Computed values

compound; case; method; remark; result
an NbOI2-type monolayer of NbOCl2; at +2% strain along the metal-oxygen chain axis with the other axis held, relaxed from a polar start; r2SCAN; not checked against measurements; "lattice constant along the metal-oxygen chain axis 3.958 Å; lattice constant along the halogen-bridged axis 6.712 Å; thickness t between the top and bottom planes of atoms 3.89 Å; metal dimerization (long minus short metal-metal distance across the halogen bridges) 0.835 Å; 2D in-plane polarization P_in 209 pC/m; effective charge per metal atom averaged over the polar displacement 9.0 e"
two-dimensional NbOBr2 monolayer with the NbOI2-type lattice; at -2% strain along the halogen-bridged axis with the other axis held, relaxed from a polar start; r2SCAN+rVV10; not checked against measurements; "lattice constant along the metal-oxygen chain axis 3.869 Å; lattice constant along the halogen-bridged axis 6.859 Å; thickness t between the top and bottom planes of atoms 4.23 Å; metal dimerization (long minus short metal-metal distance across the halogen bridges) 0.937 Å; 2D in-plane polarization P_in 134 pC/m; effective charge per metal atom averaged over the polar displacement 9.8 e"
single layer of NbOI2-type NbOI2; biaxial strain ε = -2%, relaxation started from a polar configuration; PBEsol; "not checked against measurements; it has no polar well"; "lattice constant along the metal-oxygen chain axis 3.783 Å; lattice constant along the halogen-bridged axis 7.317 Å; thickness t between the top and bottom planes of atoms 4.59 Å; metal dimerization (long minus short metal-metal distance across the halogen bridges) 1.209 Å; 2D stress along the metal-oxygen chain axis (positive if tensile) -5.13 N/m; 2D stress along the halogen-bridged axis (positive if tensile) -1.49 N/m"